Calculated properties

We ran r²SCAN on Sr2GaSi [P2_1/m] (remark: metallic, and in good metals electrons carry most of the heat) and found that its B/G ratio is 1.34, its vl is 4.52 km/s, its transverse acoustic velocity is 2.76 km/s, its mean sound velocity vm is 3.05 km/s, its ΘD is 294 K and its minimal lattice thermal conductivity (k_min) is 0.59 W/(m K).
We ran r²SCAN on MgCuAgZn [F-43m] (remark: metallic, and in good metals electrons carry most of the heat) and found that its B/G ratio is 3.21, its vl is 4.31 km/s, its transverse acoustic velocity is 2.02 km/s, its mean sound velocity vm is 2.28 km/s, its ΘD is 274 K and its minimal lattice thermal conductivity (k_min) is 0.76 W/(m K).
When Ca2Ge7O16 [P-4b2] is calculated with r²SCAN, the B/G ratio is 3.51, the vl is 6.06 km/s, the transverse acoustic velocity is 2.75 km/s, the mean sound velocity vm is 3.11 km/s, the ΘD is 404 K and the minimal lattice thermal conductivity (k_min) is 1.2 W/(m K).
We ran r²SCAN on iodine pentoxide [P2_1/c] and found that its B/G ratio is 1.43, its vl is 3.10 km/s, its transverse acoustic velocity is 1.87 km/s, its mean sound velocity vm is 2.07 km/s, its ΘD is 246 K and its minimal lattice thermal conductivity (k_min) is 0.61 W/(m K).
We ran r²SCAN on V12IrSn3 [Pmmm] (remark: metallic, and in good metals electrons carry most of the heat) and found that its B/G ratio is 1.91, its vl is 5.42 km/s, its transverse acoustic velocity is 3.01 km/s, its mean sound velocity vm is 3.35 km/s, its ΘD is 406 K and its minimal lattice thermal conductivity (k_min) is 1.1 W/(m K).
We ran r²SCAN on LaCoSi2 [R-3m] (remark: metallic, and in good metals electrons carry most of the heat) and found that its B/G ratio is 1.94, its vl is 5.92 km/s, its transverse acoustic velocity is 3.27 km/s, its mean sound velocity vm is 3.65 km/s, its ΘD is 415 K and its minimal lattice thermal conductivity (k_min) is 1.0 W/(m K).
We ran r²SCAN on ErCuSn [P63/mmc] (remark: metallic, and in good metals electrons carry most of the heat) and found that its B/G ratio is 1.68, its vl is 4.06 km/s, its transverse acoustic velocity is 2.34 km/s, its mean sound velocity vm is 2.60 km/s, its ΘD is 280 K and its minimal lattice thermal conductivity (k_min) is 0.64 W/(m K).
When A15 Nb3Ga [Pm-3n] is calculated with r²SCAN (remark: metallic, and in good metals electrons carry most of the heat), the B/G ratio is 4.41, the vl is 5.15 km/s, the transverse acoustic velocity is 2.15 km/s, the mean sound velocity vm is 2.43 km/s, the ΘD is 281 K and the minimal lattice thermal conductivity (k_min) is 0.79 W/(m K). In the lab, Nb3Ga (Pm-3n) shows a longitudinal speed of sound of 5.87 km/s (300 K) and a Debye temperature of 280 K (A15, low-temperature limit).
When ZnCrO3 [C2/c] is calculated with r²SCAN+U, the B/G ratio is 3.06, the vl is 6.99 km/s, the transverse acoustic velocity is 3.34 km/s, the mean sound velocity vm is 3.75 km/s, the ΘD is 510 K and the minimal lattice thermal conductivity (k_min) is 1.6 W/(m K).
We ran r²SCAN on Ca5Rh2Ag [I4/mcm] (remark: metallic, and in good metals electrons carry most of the heat) and found that its B/G ratio is 2.14, its vl is 3.83 km/s, its transverse acoustic velocity is 2.05 km/s, its mean sound velocity vm is 2.29 km/s, its ΘD is 229 K and its minimal lattice thermal conductivity (k_min) is 0.50 W/(m K).
We ran r²SCAN on Y4Pd3Ag [Pmm2] (remark: metallic, and in good metals electrons carry most of the heat) and found that its B/G ratio is 3.20, its vl is 4.07 km/s, its transverse acoustic velocity is 1.91 km/s, its mean sound velocity vm is 2.15 km/s, its ΘD is 226 K and its minimal lattice thermal conductivity (k_min) is 0.54 W/(m K).
We ran r²SCAN+U on Ca2MnGaO5 [Ima2] and found that its B/G ratio is 2.25, its vl is 7.11 km/s, its transverse acoustic velocity is 3.76 km/s, its mean sound velocity vm is 4.20 km/s, its ΘD is 542 K and its minimal lattice thermal conductivity (k_min) is 1.5 W/(m K).
We ran r²SCAN on MgCu5Al7 [Imm2] (remark: metallic, and in good metals electrons carry most of the heat) and found that its B/G ratio is 1.94, its vl is 6.35 km/s, its transverse acoustic velocity is 3.51 km/s, its mean sound velocity vm is 3.91 km/s, its ΘD is 480 K and its minimal lattice thermal conductivity (k_min) is 1.3 W/(m K).
We ran r²SCAN on SrSi(BO3)2 [R-3] and found that its B/G ratio is 2.01, its vl is 7.89 km/s, its transverse acoustic velocity is 4.32 km/s, its mean sound velocity vm is 4.81 km/s, its ΘD is 661 K and its minimal lattice thermal conductivity (k_min) is 2.0 W/(m K).
We ran r²SCAN on Ta3Mn2Fe [P4/mmm] (remark: metallic, and in good metals electrons carry most of the heat) and found that its B/G ratio is 2.23, its vl is 5.28 km/s, its transverse acoustic velocity is 2.80 km/s, its mean sound velocity vm is 3.13 km/s, its ΘD is 385 K and its minimal lattice thermal conductivity (k_min) is 1.0 W/(m K).
We ran r²SCAN+U on MnAsO4·H2O [C2/c] and found that its B/G ratio is 1.84, its vl is 5.44 km/s, its transverse acoustic velocity is 3.05 km/s, its mean sound velocity vm is 3.40 km/s, its ΘD is 459 K and its minimal lattice thermal conductivity (k_min) is 1.3 W/(m K).
We ran r²SCAN+rVV10 on Na3GdBr6 [P2_1/c] and found that its B/G ratio is 2.14, its vl is 2.90 km/s, its transverse acoustic velocity is 1.56 km/s, its mean sound velocity vm is 1.74 km/s, its ΘD is 169 K and its minimal lattice thermal conductivity (k_min) is 0.36 W/(m K).
When PaS3 [P2_1/m] is calculated with r²SCAN+rVV10, the B/G ratio is 1.89, the vl is 3.44 km/s, the transverse acoustic velocity is 1.92 km/s, the mean sound velocity vm is 2.13 km/s, the ΘD is 224 K and the minimal lattice thermal conductivity (k_min) is 0.50 W/(m K).
When Sr2Ca2Bi2O [I4/mmm] is calculated with r²SCAN+rVV10, the B/G ratio is 1.42, the vl is 3.98 km/s, the transverse acoustic velocity is 2.40 km/s, the mean sound velocity vm is 2.66 km/s, the ΘD is 260 K and the minimal lattice thermal conductivity (k_min) is 0.53 W/(m K).
We ran r²SCAN+rVV10 on Zn2TeSe [I-42d] and found that its B/G ratio is 2.17, its vl is 4.15 km/s, its transverse acoustic velocity is 2.22 km/s, its mean sound velocity vm is 2.48 km/s, its ΘD is 252 K and its minimal lattice thermal conductivity (k_min) is 0.56 W/(m K).
When Y3C [Immm] is calculated with r²SCAN+rVV10 (remark: metallic, and in good metals electrons carry most of the heat), the B/G ratio is 1.52, the vl is 4.95 km/s, the transverse acoustic velocity is 2.93 km/s, the mean sound velocity vm is 3.25 km/s, the ΘD is 327 K and the minimal lattice thermal conductivity (k_min) is 0.69 W/(m K).
We ran r²SCAN on Sr3MgPt8 [R3m] (remark: metallic, and in good metals electrons carry most of the heat) and found that its B/G ratio is 2.59, its vl is 3.98 km/s, its transverse acoustic velocity is 2.01 km/s, its mean sound velocity vm is 2.25 km/s, its ΘD is 250 K and its minimal lattice thermal conductivity (k_min) is 0.62 W/(m K).
We ran r²SCAN+U on NiU3O10 [P-1] and found that its B/G ratio is 2.15, its vl is 4.79 km/s, its transverse acoustic velocity is 2.57 km/s, its mean sound velocity vm is 2.87 km/s, its ΘD is 351 K and its minimal lattice thermal conductivity (k_min) is 0.93 W/(m K).
When Pd4Cu3Al2 [P-3m1] is calculated with r²SCAN (remark: metallic, and in good metals electrons carry most of the heat), the B/G ratio is 2.87, the vl is 5.22 km/s, the transverse acoustic velocity is 2.55 km/s, the mean sound velocity vm is 2.86 km/s, the ΘD is 359 K and the minimal lattice thermal conductivity (k_min) is 1.0 W/(m K).
When Ba5Zn6 [Cmmm] is calculated with r²SCAN (remark: metallic, and in good metals electrons carry most of the heat), the B/G ratio is 3.79, the vl is 2.47 km/s, the transverse acoustic velocity is 1.09 km/s, the mean sound velocity vm is 1.23 km/s, the ΘD is 114 K and the minimal lattice thermal conductivity (k_min) is 0.25 W/(m K).
We ran r²SCAN on La9Sn3C2 [P-3m1] (remark: metallic, and in good metals electrons carry most of the heat) and found that its B/G ratio is 1.65, its vl is 3.64 km/s, its transverse acoustic velocity is 2.11 km/s, its mean sound velocity vm is 2.34 km/s, its ΘD is 225 K and its minimal lattice thermal conductivity (k_min) is 0.46 W/(m K).
When Sr2Mg3Pt2 [C2/m] is calculated with r²SCAN (remark: metallic, and in good metals electrons carry most of the heat), the B/G ratio is 1.97, the vl is 3.67 km/s, the transverse acoustic velocity is 2.02 km/s, the mean sound velocity vm is 2.25 km/s, the ΘD is 231 K and the minimal lattice thermal conductivity (k_min) is 0.51 W/(m K).
We ran r²SCAN on La2Ti4O11 [C2/c] and found that its B/G ratio is 2.40, its vl is 6.71 km/s, its transverse acoustic velocity is 3.47 km/s, its mean sound velocity vm is 3.89 km/s, its ΘD is 497 K and its minimal lattice thermal conductivity (k_min) is 1.4 W/(m K).
When Ti3TaNb [C2/m] is calculated with r²SCAN (remark: metallic, and in good metals electrons carry most of the heat), the B/G ratio is 3.69, the vl is 4.75 km/s, the transverse acoustic velocity is 2.12 km/s, the mean sound velocity vm is 2.39 km/s, the ΘD is 274 K and the minimal lattice thermal conductivity (k_min) is 0.74 W/(m K).
We ran r²SCAN+rVV10 on CaAuScTe3 [P21/m] and found that its B/G ratio is 2.10, its vl is 3.33 km/s, its transverse acoustic velocity is 1.80 km/s, its mean sound velocity vm is 2.01 km/s, its ΘD is 198 K and its minimal lattice thermal conductivity (k_min) is 0.42 W/(m K).
We ran r²SCAN on Ni3Zn2Sn2 [R3m] (remark: metallic, and in good metals electrons carry most of the heat) and found that its B/G ratio is 3.85, its vl is 4.50 km/s, its transverse acoustic velocity is 1.98 km/s, its mean sound velocity vm is 2.23 km/s, its ΘD is 270 K and its minimal lattice thermal conductivity (k_min) is 0.78 W/(m K).
When La2Ge2Bi [Cmmm] is calculated with r²SCAN+rVV10 (remark: metallic, and in good metals electrons carry most of the heat), the B/G ratio is 3.14, the vl is 3.44 km/s, the transverse acoustic velocity is 1.62 km/s, the mean sound velocity vm is 1.83 km/s, the ΘD is 181 K and the minimal lattice thermal conductivity (k_min) is 0.41 W/(m K).